Calculated properties

## TeO3 [R-3c]
r2SCAN with the gap of HSE06, with independent particles results
largest principal static electronic refractive index n(0): 2.08
single-oscillator energy E0: 7.3 eV

## B8AsP [R3m, no. 160]
r2SCAN+rVV10 with the gap of HSE06, with independent particles results
largest principal static electronic refractive index n(0): 2.79
single-oscillator energy E0: 6.8 eV

## Al2Be12Mg3N12 [P-31m, no. 162]
r2SCAN with the gap of HSE06, with independent particles results
largest principal static electronic refractive index n(0): 2.11
single-oscillator energy E0: 10.6 eV

## In2Te5(I) [Cc]
r2SCAN+rVV10 with the gap of HSE06, with independent particles results
largest principal static electronic refractive index n(0): 3.78
single-oscillator energy E0: 2.9 eV

## Ga2HfSnO7 [P-1]
r2SCAN with the gap of HSE06, with independent particles results
largest principal static electronic refractive index n(0): 1.96
single-oscillator energy E0: 10.3 eV

## wurtzite BeTe [P63mc]
r2SCAN with the gap of HSE06, with independent particles results
largest principal static electronic refractive index n(0): 2.64
single-oscillator energy E0: 6.2 eV

## ThS2 [P-3m1]
r2SCAN with the gap of HSE06, with independent particles results
largest principal static electronic refractive index n(0): 2.47
single-oscillator energy E0: 6.3 eV

## Ta2Sn3TiAl2O16 [P2, no. 3]
r2SCAN with the gap of HSE06, with independent particles results
largest principal static electronic refractive index n(0): 2.09
single-oscillator energy E0: 8.8 eV

## Bi2SbAsO8 [P-1, no. 2]
r2SCAN+rVV10 with the gap of HSE06, with independent particles results
largest principal static electronic refractive index n(0): 2.25
single-oscillator energy E0: 8.4 eV

## Be7C2N2 [Fd-3m]
r2SCAN with the gap of HSE06, with independent particles results
largest principal static electronic refractive index n(0): 2.31
single-oscillator energy E0: 9.4 eV

## scheelite-type HfSiO4 [I41/a]
r2SCAN with the gap of HSE06, with independent particles results
largest principal static electronic refractive index n(0): 1.94
single-oscillator energy E0: 12.2 eV

## wurtzite-derived zinc silicon nitride
r2SCAN with the gap of HSE06, with independent particles results
largest principal static electronic refractive index n(0): 2.11
single-oscillator energy E0: 9.9 eV